{"formula": "amorphous InGaZnO4 (a-InGaZnO4)", "case": "Ga atom (bonded to 5 O; 3.68 Å from the defect) at an O vacancy (charge +2; the missing O was bonded to 2 In and 1 Zn; nearest metals Zn at 2.1 Å, In at 2.2 Å, In at 2.4 Å, Ga at 3.1 Å and Ga at 3.4 Å)", "xc": "LAK on r2SCAN geometries", "remark": "such values missed their lab check; a learned potential made the glass", "quadrupole coupling C_Q of ⁷¹Ga [MHz]": 15.8}
{"formula": "amorphous 2:2:1 indium-gallium-zinc oxide", "case": "Ga atom (bonded to 4 O at 1.83 to 1.92 Å), melt-quench model no. 8, without defects", "xc": "r2SCAN", "remark": "such values missed their lab check; a learned potential made the glass", "quadrupole coupling C_Q of ⁷¹Ga [MHz]": -14.6, "field-gradient asymmetry η": 0.09}
{"formula": "amorphous InGaO_x (In/Ga = 1/1)", "case": "Ga atom (bonded to 4 O at 1.83 to 1.86 Å), melt-quench model no. 1, without defects", "xc": "LAK on r2SCAN geometries", "remark": "such values missed their lab check; a learned potential made the glass; the sign means little, as η is near 1", "quadrupole coupling C_Q of ⁷¹Ga [MHz]": 17.4}
{"formula": "amorphous 1:1:2 indium-gallium-zinc oxide", "case": "Ga atom (bonded to 6 O at 1.89 to 2.12 Å), melt-quench model no. 6, without defects", "xc": "LAK on r2SCAN geometries", "remark": "such values missed their lab check; a learned potential made the glass", "quadrupole coupling C_Q of ⁷¹Ga [MHz]": 11.6}
{"formula": "amorphous GaZnO_x (Ga/Zn = 5/1)", "case": "Ga atom (neighbours O at 1.84, 1.87 and 1.88 Å; H at 1.52 Å; nearest metal Zn at 2.94 Å; 1.52 Å from the defect) at an O vacancy holding one H (charge -1; as H on metal; the missing O was bonded to 3 Ga; nearest metals Ga at 1.5 Å, Ga at 1.7 Å, Ga at 2.1 Å, Ga at 3.2 Å and Ga at 3.4 Å)", "xc": "r2SCAN", "remark": "such values missed their lab check; a learned potential made the glass; metals trap two of the electrons, and in HSE06 such forms are almost never as stable as charge +1", "quadrupole coupling C_Q of ⁷¹Ga [MHz]": -23.6, "field-gradient asymmetry η": 0.52}
{"formula": "amorphous 4:2:3 indium-gallium-zinc oxide", "case": "Ga atom (bonded to 4 O; 3.36 Å from the defect) at an O vacancy holding one H (charge -1; as H on metal; the missing O was bonded to 3 In; nearest metals In at 1.4 Å, In at 2.1 Å, In at 2.3 Å, Zn at 2.9 Å and Zn at 3.3 Å)", "xc": "HSE06 on r2SCAN geometries", "remark": "such values missed their lab check; a learned potential made the glass; it may ionize in a larger cell; metals trap two of the electrons, and in HSE06 such forms are almost never as stable as charge +1", "quadrupole coupling C_Q of ⁷¹Ga [MHz]": 16.2}
{"formula": "amorphous Ga2O3 (a-Ga2O3)", "case": "Ga atom (bonded to 5 O and 1 H; to 5 O without the defect; 2.08 Å from the defect) at an O vacancy holding two H (charge 0; as two H on metals; the missing O was bonded to 3 Ga; nearest metals Ga at 1.7 Å, Ga at 1.9 Å, Ga at 2.1 Å, Ga at 2.9 Å and Ga at 3.2 Å)", "xc": "LAK on r2SCAN geometries", "remark": "such values missed their lab check; a learned potential made the glass", "quadrupole coupling C_Q of ⁷¹Ga [MHz]": -10.2}
{"formula": "amorphous In-Ga-Zn oxide (In:Ga:Zn = 1:2:1)", "case": "Ga atom (bonded to 4 O; to 5 O without the defect; 3.85 Å from the defect) at an O vacancy (charge +2; the missing O was bonded to 1 In, 2 Ga and 1 Zn; nearest metals Ga at 2.4 Å, Zn at 2.5 Å, In at 2.5 Å, Ga at 2.8 Å and Ga at 3.6 Å)", "xc": "HSE06 on r2SCAN geometries", "remark": "such values missed their lab check; a learned potential made the glass", "quadrupole coupling C_Q of ⁷¹Ga [MHz]": -15.9}
{"formula": "amorphous GaZnO_x (Ga/Zn = 2/1)", "case": "Ga atom (bonded to 4 O at 1.85 to 1.89 Å), melt-quench model no. 1, without defects", "xc": "HSE06 on r2SCAN geometries", "remark": "such values missed their lab check; a learned potential made the glass", "quadrupole coupling C_Q of ⁷¹Ga [MHz]": -9.7}
{"formula": "amorphous 1:3:2 indium-gallium-zinc oxide", "case": "Ga atom (with a share of the trapped electrons; neighbours O at 1.83, 1.88 and 1.95 Å; nearest metal Ga at 2.87 Å; 1.61 Å from the defect) at an O vacancy (charge 0; the missing O was bonded to 2 Ga and 1 Zn; nearest metals Ga at 1.6 Å, Ga at 1.7 Å, Zn at 1.8 Å, Ga at 3.7 Å and Zn at 3.9 Å)", "xc": "r2SCAN", "remark": "such values missed their lab check; a learned potential made the glass", "quadrupole coupling C_Q of ⁷¹Ga [MHz]": 14.1, "field-gradient asymmetry η": 0.76}
{"formula": "amorphous 10:1:1 indium-gallium-zinc oxide", "case": "Ga atom (with a share of the trapped electrons; neighbours O at 1.84, 1.88 and 1.91 Å; nearest metal In at 2.86 Å; 1.61 Å from the defect) at an O vacancy holding one H (charge -1; as H on metal; the missing O was bonded to 3 In; nearest metals Ga at 1.6 Å, In at 2.1 Å, In at 2.1 Å, In at 2.2 Å and In at 3.9 Å)", "xc": "LAK on r2SCAN geometries", "remark": "such values missed their lab check; a learned potential made the glass; it may ionize in a larger cell; metals trap two of the electrons, and in HSE06 such forms are almost never as stable as charge +1; the sign means little, as η is near 1", "quadrupole coupling C_Q of ⁷¹Ga [MHz]": -12.6, "field-gradient asymmetry η": 0.94}
{"formula": "amorphous 1:1:4 indium-gallium-zinc oxide", "case": "Ga atom (bonded to 4 O; 3.44 Å from the defect) at interstitial H (charge -1; as a hydroxyl; nearest metals Zn at 2.4 Å, Zn at 2.4 Å, Ga at 3.1 Å, In at 3.4 Å and Ga at 3.4 Å)", "xc": "HSE06 on r2SCAN geometries", "remark": "such values missed their lab check; a learned potential made the glass; metals trap two of the electrons, and in HSE06 such forms are almost never as stable as charge +1", "quadrupole coupling C_Q of ⁷¹Ga [MHz]": 26.5}
{"formula": "amorphous 2:1:1 indium-gallium-zinc oxide", "case": "Ga atom (bonded to 5 O; to 6 O without the defect; 2.80 Å from the defect) at interstitial H (charge -1; as a hydroxyl; nearest metals Ga at 2.4 Å, Ga at 2.7 Å, In at 2.7 Å, Ga at 2.8 Å and Ga at 3.1 Å)", "xc": "r2SCAN", "remark": "such values missed their lab check; a learned potential made the glass; the structure isn't a minimum in HSE06; it may ionize in a larger cell; metals trap two of the electrons, and in HSE06 such forms are almost never as stable as charge +1", "quadrupole coupling C_Q of ⁷¹Ga [MHz]": -16.7, "field-gradient asymmetry η": 0.41}
{"formula": "amorphous GaZnO_x (Ga/Zn = 1/2)", "case": "Ga atom (bonded to 4 O; 3.51 Å from the defect) at interstitial H (charge -1; as H on metal; nearest metals Zn at 1.6 Å, Zn at 1.7 Å, Zn at 2.9 Å, Ga at 3.0 Å and Zn at 3.2 Å)", "xc": "HSE06 on r2SCAN geometries", "remark": "such values missed their lab check; a learned potential made the glass; usually not the lowest form at this charge", "quadrupole coupling C_Q of ⁷¹Ga [MHz]": 17.5}
{"formula": "amorphous 1:3:6 indium-gallium-zinc oxide", "case": "Ga atom (bonded to 4 O; 2.91 Å from the defect) at interstitial H (charge +1; as a hydroxyl; nearest metals Ga at 2.3 Å, Zn at 2.5 Å, In at 2.6 Å, In at 2.9 Å and Ga at 2.9 Å)", "xc": "r2SCAN", "remark": "such values missed their lab check; a learned potential made the glass", "quadrupole coupling C_Q of ⁷¹Ga [MHz]": -21.8, "field-gradient asymmetry η": 0.89}
{"formula": "amorphous 2:3:1 indium-gallium-zinc oxide", "case": "Ga atom (bonded to 4 O; 2.55 Å from the defect) at interstitial H (charge +1; as a hydroxyl; nearest metals Ga at 2.6 Å, In at 2.6 Å, Ga at 2.7 Å, In at 2.8 Å and In at 3.0 Å)", "xc": "r2SCAN", "remark": "such values missed their lab check; a learned potential made the glass", "quadrupole coupling C_Q of ⁷¹Ga [MHz]": -24.8, "field-gradient asymmetry η": 0.59}
{"formula": "amorphous GaZnO_x (Ga/Zn = 1/1)", "case": "Ga atom (bonded to 4 O; 2.37 Å from the defect) at interstitial H (charge +1; as a hydroxyl; nearest metals Ga at 2.4 Å, Ga at 2.4 Å, Ga at 2.9 Å, Ga at 3.1 Å and Ga at 3.7 Å)", "xc": "HSE06 on r2SCAN geometries", "remark": "such values missed their lab check; a learned potential made the glass; the sign means little, as η is near 1", "quadrupole coupling C_Q of ⁷¹Ga [MHz]": -8.6}
{"formula": "amorphous 1:4:1 indium-gallium-zinc oxide", "case": "Ga atom (bonded to 4 O; 2.96 Å from the defect) at an O vacancy (charge 0; the missing O was bonded to 1 In and 2 Ga; nearest metals Ga at 1.6 Å, Ga at 1.7 Å, In at 2.0 Å, Ga at 3.0 Å and Ga at 3.3 Å)", "xc": "r2SCAN", "remark": "such values missed their lab check; a learned potential made the glass", "quadrupole coupling C_Q of ⁷¹Ga [MHz]": 12.8, "field-gradient asymmetry η": 0.81}
{"formula": "amorphous 3:1:2 indium-gallium-zinc oxide", "case": "Ga atom (bonded to 4 O; 2.50 Å from the defect) at interstitial H (charge -1; as a hydroxyl; nearest metals Ga at 2.5 Å, In at 2.8 Å, Zn at 2.8 Å, Zn at 3.2 Å and Ga at 3.3 Å)", "xc": "r2SCAN", "remark": "such values missed their lab check; a learned potential made the glass; it may ionize in a larger cell; metals trap two of the electrons, and in HSE06 such forms are almost never as stable as charge +1", "quadrupole coupling C_Q of ⁷¹Ga [MHz]": 25.2, "field-gradient asymmetry η": 0.64}
{"formula": "amorphous InGaO_x (In/Ga = 1/5)", "case": "Ga atom (bonded to 4 O; 3.69 Å from the defect) at interstitial H (charge +1; as a hydroxyl; nearest metals Ga at 2.3 Å, Ga at 2.6 Å, Ga at 2.6 Å, Ga at 2.7 Å and Ga at 2.9 Å)", "xc": "r2SCAN", "remark": "such values missed their lab check; a learned potential made the glass; the sign means little, as η is near 1", "quadrupole coupling C_Q of ⁷¹Ga [MHz]": -13.0, "field-gradient asymmetry η": 0.92}
{"formula": "amorphous 3:2:1 indium-gallium-zinc oxide", "case": "Ga atom (bonded to 4 O; 2.60 Å from the defect) at an O vacancy (charge +2; the missing O was bonded to 2 In and 1 Ga; nearest metals In at 2.0 Å, In at 2.4 Å, Ga at 2.6 Å, Ga at 3.0 Å and Ga at 3.4 Å)", "xc": "r2SCAN", "remark": "such values missed their lab check; a learned potential made the glass", "quadrupole coupling C_Q of ⁷¹Ga [MHz]": 22.3, "field-gradient asymmetry η": 0.56}
{"formula": "amorphous 4:1:1 indium-gallium-zinc oxide", "case": "Ga atom (bonded to 4 O; 3.68 Å from the defect) at interstitial H (charge -1; as a hydroxyl; nearest metals Zn at 2.5 Å, In at 2.8 Å, In at 2.8 Å, Ga at 3.0 Å and Ga at 3.1 Å)", "xc": "HSE06 on r2SCAN geometries", "remark": "such values missed their lab check; a learned potential made the glass; it may ionize in a larger cell; metals trap two of the electrons, and in HSE06 such forms are almost never as stable as charge +1", "quadrupole coupling C_Q of ⁷¹Ga [MHz]": 23.5}
{"formula": "amorphous In-Ga oxide (In:Ga = 3:1)", "case": "Ga atom (bonded to 5 O; 2.79 Å from the defect) at interstitial H (charge -1; as a hydroxyl; nearest metals In at 2.6 Å, In at 2.6 Å, In at 2.7 Å, Ga at 2.8 Å and Ga at 2.9 Å)", "xc": "HSE06 on r2SCAN geometries", "remark": "such values missed their lab check; a learned potential made the glass; it may ionize in a larger cell; metals trap two of the electrons, and in HSE06 such forms are almost never as stable as charge +1", "quadrupole coupling C_Q of ⁷¹Ga [MHz]": 11.0}